Crystal	Functional	D_calc [g/cm^3]	Decomposition energy ΔEd (compound minus competing phases) [meV/atom]	lab value
ilmenite-type CaSnO3	rev-vdW-DF2	5.08	-12	CaSnO3 (perovskite type, Pnma): density = 5.572 g/cm³ (X-ray cell volume)